At the HSE06 on r²SCAN geometries level, Ti-doped InGaZnO4 (R3m, 25% of Zn sites substituted, 3.1×10²¹ cm⁻³) (layered Ga/Zn ordering, periodically repeated neutral impurities of Cs symmetry, r2SCAN lattice of the pure host crystal, spin-orbit coupling not included) (remark: not checked against measurements; another form is close in energy, and other methods may prefer it; the valence band edge is ill-defined) shows a mean energy of the 2nd-lowest spin-majority Ti d-like level in the CB above the VB edge of 5.80 eV, a lower band edge of the next-to-lowest majority-spin Ti d level inside the conduction band, above EV of 5.65 eV, a maximum energy of the second-lowest majority-spin Ti d level within the conduction band above the VBM of 5.88 eV, a filling of the second-lowest majority-channel Ti d resonance in the conduction band of 0.0 % and a fraction on the titanium atom of the second-lowest majority-spin Ti d level in the conduction band of 80 %.